Simulation summary

- Ru3Co (Immm): TPSS (remark: doubtful: it includes the strain energy of another functional's geometry) enthalpy of formation 0.38 eV atom⁻¹
- GeSb2Se2Te2 (R3m): LDA enthalpy of formation -0.14 eV atom⁻¹
- KLaTi2Se6 (P4/mmm): r2SCAN enthalpy of formation -1.43 eV atom⁻¹
- MoAs (I41md): PET-MAD-S 1.6 (machine-learned potential) enthalpy of formation -0.24 eV atom⁻¹
- wurtzite SnC: revTPSS enthalpy of formation 0.68 eV atom⁻¹
- GeSnSeTe (R3m): PET-OMat-S (machine-learned potential) enthalpy of formation -0.26 eV atom⁻¹
- BaPbZr2O6 (Cm): PBEsol enthalpy of formation -2.95 eV atom⁻¹
- AuCu3Sn4 (C2/m): LDA (remark: doubtful: it includes the strain energy of another functional's geometry) enthalpy of formation -0.11 eV atom⁻¹
- AlIn3N4 (Cm): PET-OMat-S (machine-learned potential) enthalpy of formation -0.28 eV atom⁻¹
- Gd2Co9C6 (P6/mmm): PBE+U enthalpy of formation 0.02 eV atom⁻¹
- Ge4S5Se2Te (Cm): PBE enthalpy of formation -0.16 eV atom⁻¹
- BaPtIn (P-6m2): RPBE (remark: doubtful: it includes the strain energy of another functional's geometry) enthalpy of formation -0.59 eV atom⁻¹
- BaSrF2I2 (R-3m): PBEsol enthalpy of formation -2.67 eV atom⁻¹
- CsCl-type LaHg: PBEsol enthalpy of formation -0.55 eV atom⁻¹
- WMo3S8 (Imm2): vdW-DF-C09 (remark: doubtful: it includes the strain energy of another functional's geometry) enthalpy of formation -1.26 eV atom⁻¹
- CdMnSe2 (Cm): PBEsol enthalpy of formation -0.41 eV atom⁻¹